In$_2$AlAs$_3$ (100) surface (space group I-4m2), d$_{slab}$ = 6.4 Å; PBE; surface energy σ: 0.6 J/m^2
wurtzite zinc selenide (10-10) surface (space group P6$_3$mc), d$_{slab}$ = 3.4 Å; HSE06@PBE; EA: 3.1 eV [measured: ZnSe (F-43m): electron affinity = 4.09 eV (300 K)]